Calculated properties

| compound | case | theory | remark | result |
|---|---|---|---|---|
| an O vacancy in amorphous InGaZnO4 of low density (5.24 g/cm³) | mean over samples | HSE06 (relaxed in HSE06) + transition-state theory with r²SCAN prefactors | a learned potential made the glass; not checked against measurements | log10 of the defect's diffusivity in cm²/s (at 100 °C, Fermi level at the conduction band minimum, with trapping at charge 0) -25.9; log10 of the defect's diffusivity in cm²/s (at 200 °C, Fermi level at the conduction band minimum, with trapping at charge 0) -20.6; log10 of the defect's diffusivity in cm²/s (at 300 °C, Fermi level at the conduction band minimum, with trapping at charge 0) -17.1; log10 of the defect's diffusivity in cm²/s (at 400 °C, Fermi level at the conduction band minimum, with trapping at charge 0) -14.7 |
| OH-terminated amorphous SiO2 (4.1 OH nm⁻²) | reaction O-H* + SiH(NMe2)3 → O-Si(NMe2)3* + H2 (first ligand exchange), lateral cell size 1.45 nm² | HSE06-D3(BJ)//r²SCAN+rVV10 with a ωB97M-V cluster correction | not checked against measurements; includes a rearrangement after desorption; one patch of a glass that a learned potential made | desorption energy of the gaseous product -0.15 eV |